DFT results

When KTlYInSe<sub>4</sub> (P2/m, #10) is calculated with r2SCAN, the bulk modulus B<sub>0</sub> is 42 GPa.